Computed values

formula & space group & case & theory & result \\
\hline
monoclinic scandium gallium aluminum nitride ScGaAl2N4 & No. 8 & - & DFT (PBEsol) & lattice constant a 11.74 Å; lattice constant b 3.220 Å; c 5.584 Å; theoretical density 4.018 g/cm3; nearest-neighbor distance averaged over all atoms 1.922 Å; cell angle beta (conventional cell) 118.4 deg \\
trigonal NbPt2S2Te4 & No. 156 & (0001)-plane biaxial strain: +2% & PBE+D3(BJ) & lattice constant a 3.871 Å; c 15.82 Å; theoretical density 8.551 g/cm3; nearest-neighbor distance averaged over all atoms 2.620 Å; min. S–1NN distance 2.509 Å; maximum first-shell bond length around sulfur 2.546 Å \\
monoclinic PdNi3Ge2Si2 & No. 6 & - & DFT (PBEsol) & lattice constant a 5.353 Å; lattice constant b 3.402 Å; c 5.800 Å; theoretical density 7.609 g/cm3; nearest-neighbor distance averaged over all atoms 2.330 Å; cell angle beta (conventional cell) 90.44 deg \\
Fe6CoNi5 & P4/mmm & - & DFT (PBEsol) & lattice constant a 3.504 Å; c 10.53 Å; theoretical density 8.833 g/cm3; nearest-neighbor distance averaged over all atoms 2.475 Å; min. Fe–1NN distance 2.471 Å; maximum first-shell bond length around iron 2.485 Å \\